Ca₂MgAg₂ (space group P4/mbm) was studied in r²SCAN, where its plasma energy ħω_p equals 5.07 eV, its rms Fermi velocity ⟨v_F²⟩^(1/2) equals 6.91 ×10⁵ m/s, its ρλ equals 14.5 ×10⁻¹⁶ Ω m², its minimum plasma energy ħω_p equals 4.83 eV, its ħω_p (max) equals 5.19 eV and its resistivity scaling figure of merit ρλ for the best axis equals 14.0 ×10⁻¹⁶ Ω m².
Within r²SCAN, BaNiAl₆ (space group P4/mmm) is found to have a plasma energy ħω_p of 4.54 eV, an rms Fermi velocity ⟨v_F²⟩^(1/2) of 7.77 ×10⁵ m/s, a ρλ of 19.1 ×10⁻¹⁶ Ω m², a minimum plasma energy ħω_p of 3.37 eV, a ħω_p (max) of 5.03 eV and a resistivity scaling figure of merit ρλ for the best axis of 15.9 ×10⁻¹⁶ Ω m².
Within r²SCAN, Ti₂NbMo₃ (space group Imma) is found to have a plasma energy ħω_p of 5.95 eV, an rms Fermi velocity ⟨v_F²⟩^(1/2) of 3.81 ×10⁵ m/s, a ρλ of 5.97 ×10⁻¹⁶ Ω m², a minimum plasma energy ħω_p of 5.29 eV, a ħω_p (max) of 6.81 eV and a resistivity scaling figure of merit ρλ for the best axis of 4.80 ×10⁻¹⁶ Ω m².
Within r²SCAN, AgSb2As (space group P4mm) is found to have a plasma energy ħω_p of 5.93 eV, an rms Fermi velocity ⟨v_F²⟩^(1/2) of 9.52 ×10⁵ m/s, a ρλ of 14.2 ×10⁻¹⁶ Ω m², a minimum plasma energy ħω_p of 5.40 eV, a ħω_p (max) of 6.17 eV and a resistivity scaling figure of merit ρλ for the best axis of 13.2 ×10⁻¹⁶ Ω m².
L12 TiAl₃ was studied in r²SCAN, where its plasma energy ħω_p equals 6.05 eV, its rms Fermi velocity ⟨v_F²⟩^(1/2) equals 6.37 ×10⁵ m/s and its ρλ equals 9.38 ×10⁻¹⁶ Ω m².
Ti₂NiPtAl₂ (space group P6̄m2) was studied in r²SCAN, where its plasma energy ħω_p equals 2.66 eV, its rms Fermi velocity ⟨v_F²⟩^(1/2) equals 2.74 ×10⁵ m/s, its ρλ equals 21.1 ×10⁻¹⁶ Ω m², its minimum plasma energy ħω_p equals 2.56 eV, its ħω_p (max) equals 2.84 eV and its resistivity scaling figure of merit ρλ for the best axis equals 18.5 ×10⁻¹⁶ Ω m².
FeCoRhIr (space group Pmmm) was studied in r²SCAN, where its plasma energy ħω_p equals 3.72 eV, its rms Fermi velocity ⟨v_F²⟩^(1/2) equals 3.43 ×10⁵ m/s, its ρλ equals 13.8 ×10⁻¹⁶ Ω m², its minimum plasma energy ħω_p equals 3.50 eV, its ħω_p (max) equals 3.96 eV and its resistivity scaling figure of merit ρλ for the best axis equals 11.7 ×10⁻¹⁶ Ω m².
Ti₂Fe₃Ge₂ (space group R3m) was studied in r²SCAN, where its plasma energy ħω_p equals 1.45 eV, its rms Fermi velocity ⟨v_F²⟩^(1/2) equals 2.24 ×10⁵ m/s, its ρλ equals 56.8 ×10⁻¹⁶ Ω m², its minimum plasma energy ħω_p equals 1.40 eV, its ħω_p (max) equals 1.53 eV and its resistivity scaling figure of merit ρλ for the best axis equals 50.8 ×10⁻¹⁶ Ω m².
Within r²SCAN, MgPd₈Au₂ (space group C2/m) is found to have a plasma energy ħω_p of 4.21 eV, an rms Fermi velocity ⟨v_F²⟩^(1/2) of 3.31 ×10⁵ m/s, a ρλ of 12.2 ×10⁻¹⁶ Ω m², a minimum plasma energy ħω_p of 3.71 eV, a ħω_p (max) of 4.64 eV and a resistivity scaling figure of merit ρλ for the best axis of 11.3 ×10⁻¹⁶ Ω m².
Within r²SCAN, LaCoRuB₂ (space group I4̄m2) is found to have a plasma energy ħω_p of 2.78 eV, an rms Fermi velocity ⟨v_F²⟩^(1/2) of 4.25 ×10⁵ m/s, a ρλ of 28.4 ×10⁻¹⁶ Ω m², a minimum plasma energy ħω_p of 2.68 eV, a ħω_p (max) of 2.83 eV and a resistivity scaling figure of merit ρλ for the best axis of 27.3 ×10⁻¹⁶ Ω m².
Sr₃In₃Al₂ (space group C2/m) was studied in r²SCAN, where its plasma energy ħω_p equals 3.44 eV, its rms Fermi velocity ⟨v_F²⟩^(1/2) equals 5.59 ×10⁵ m/s, its ρλ equals 24.8 ×10⁻¹⁶ Ω m², its minimum plasma energy ħω_p equals 3.04 eV, its ħω_p (max) equals 3.97 eV and its resistivity scaling figure of merit ρλ for the best axis equals 19.8 ×10⁻¹⁶ Ω m².
Within r²SCAN, GdPdTl (space group P6̄2m) is found to have a plasma energy ħω_p of 3.59 eV, an rms Fermi velocity ⟨v_F²⟩^(1/2) of 4.61 ×10⁵ m/s, a ρλ of 19.3 ×10⁻¹⁶ Ω m², a minimum plasma energy ħω_p of 3.09 eV, a ħω_p (max) of 4.43 eV and a resistivity scaling figure of merit ρλ for the best axis of 12.6 ×10⁻¹⁶ Ω m².
Within r2SCAN+rVV10, BaLaSe₂ (space group R3̄m) is found to have a plasma energy ħω_p of 3.85 eV, an rms Fermi velocity ⟨v_F²⟩^(1/2) of 6.38 ×10⁵ m/s, a ρλ of 21.7 ×10⁻¹⁶ Ω m², a minimum plasma energy ħω_p of 3.83 eV, a ħω_p (max) of 3.90 eV and a resistivity scaling figure of merit ρλ for the best axis of 21.1 ×10⁻¹⁶ Ω m².
KYCu₂P₂ (space group P3̄m1) was studied in r²SCAN, where its plasma energy ħω_p equals 1.88 eV, its rms Fermi velocity ⟨v_F²⟩^(1/2) equals 3.83 ×10⁵ m/s, its ρλ equals 63.7 ×10⁻¹⁶ Ω m², its minimum plasma energy ħω_p equals 0.18 eV, its ħω_p (max) equals 2.30 eV and its resistivity scaling figure of merit ρλ for the best axis equals 42.8 ×10⁻¹⁶ Ω m².
Within r²SCAN, CaNi₅ (space group Imma) is found to have a plasma energy ħω_p of 4.30 eV, an rms Fermi velocity ⟨v_F²⟩^(1/2) of 3.31 ×10⁵ m/s, a ρλ of 10.8 ×10⁻¹⁶ Ω m², a minimum plasma energy ħω_p of 4.07 eV, a ħω_p (max) of 4.67 eV and a resistivity scaling figure of merit ρλ for the best axis of 8.81 ×10⁻¹⁶ Ω m².
Within r²SCAN, ErV₂Ga₄ (space group I4/mmm) is found to have a plasma energy ħω_p of 2.64 eV, an rms Fermi velocity ⟨v_F²⟩^(1/2) of 2.91 ×10⁵ m/s, a ρλ of 22.8 ×10⁻¹⁶ Ω m², a minimum plasma energy ħω_p of 2.10 eV, a ħω_p (max) of 2.87 eV and a resistivity scaling figure of merit ρλ for the best axis of 18.6 ×10⁻¹⁶ Ω m².
HfTiMoRh (space group F4̄3m) was studied in r²SCAN, where its plasma energy ħω_p equals 5.07 eV, its rms Fermi velocity ⟨v_F²⟩^(1/2) equals 4.66 ×10⁵ m/s and its ρλ equals 10.2 ×10⁻¹⁶ Ω m².
Ni₁₅Zn₄Sn (space group P4/mmm) was studied in r²SCAN, where its plasma energy ħω_p equals 3.94 eV, its rms Fermi velocity ⟨v_F²⟩^(1/2) equals 3.23 ×10⁵ m/s, its ρλ equals 12.2 ×10⁻¹⁶ Ω m², its minimum plasma energy ħω_p equals 3.27 eV, its ħω_p (max) equals 4.23 eV and its resistivity scaling figure of merit ρλ for the best axis equals 10.4 ×10⁻¹⁶ Ω m².
Within r²SCAN, Zr₂Pd₂Bi (space group P4/mbm) is found to have a plasma energy ħω_p of 3.25 eV, an rms Fermi velocity ⟨v_F²⟩^(1/2) of 4.26 ×10⁵ m/s, a ρλ of 21.4 ×10⁻¹⁶ Ω m², a minimum plasma energy ħω_p of 2.46 eV, a ħω_p (max) of 4.42 eV and a resistivity scaling figure of merit ρλ for the best axis of 11.6 ×10⁻¹⁶ Ω m².
BaIr₂Al₉ (space group P6/mmm) was studied in r²SCAN, where its plasma energy ħω_p equals 3.27 eV, its rms Fermi velocity ⟨v_F²⟩^(1/2) equals 8.00 ×10⁵ m/s, its ρλ equals 37.5 ×10⁻¹⁶ Ω m², its minimum plasma energy ħω_p equals 2.78 eV, its ħω_p (max) equals 4.07 eV and its resistivity scaling figure of merit ρλ for the best axis equals 26.0 ×10⁻¹⁶ Ω m².
Within r²SCAN, NbV₅Ga₆ (space group P2/m) is found to have a plasma energy ħω_p of 3.53 eV, an rms Fermi velocity ⟨v_F²⟩^(1/2) of 3.74 ×10⁵ m/s, a ρλ of 16.2 ×10⁻¹⁶ Ω m², a minimum plasma energy ħω_p of 2.61 eV, a ħω_p (max) of 4.31 eV and a resistivity scaling figure of merit ρλ for the best axis of 11.0 ×10⁻¹⁶ Ω m².
LiGd₂IrO₆ (space group P2₁/c) was studied in r²SCAN, where its plasma energy ħω_p equals 0.23 eV, its rms Fermi velocity ⟨v_F²⟩^(1/2) equals 0.82 ×10⁵ m/s, its ρλ equals 853 ×10⁻¹⁶ Ω m², its minimum plasma energy ħω_p equals 0.16 eV, its ħω_p (max) equals 0.29 eV and its resistivity scaling figure of merit ρλ for the best axis equals 579 ×10⁻¹⁶ Ω m².
Within r²SCAN, Sc5AlSn3 (space group P63/mcm) is found to have a plasma energy ħω_p of 2.57 eV, an rms Fermi velocity ⟨v_F²⟩^(1/2) of 2.52 ×10⁵ m/s, a ρλ of 19.9 ×10⁻¹⁶ Ω m², a minimum plasma energy ħω_p of 2.02 eV, a ħω_p (max) of 3.41 eV and a resistivity scaling figure of merit ρλ for the best axis of 11.5 ×10⁻¹⁶ Ω m².
V2Rh9Pt (space group P4/mmm) was studied in r²SCAN, where its plasma energy ħω_p equals 4.72 eV, its rms Fermi velocity ⟨v_F²⟩^(1/2) equals 3.70 ×10⁵ m/s, its ρλ equals 9.20 ×10⁻¹⁶ Ω m², its minimum plasma energy ħω_p equals 3.87 eV, its ħω_p (max) equals 5.09 eV and its resistivity scaling figure of merit ρλ for the best axis equals 8.00 ×10⁻¹⁶ Ω m².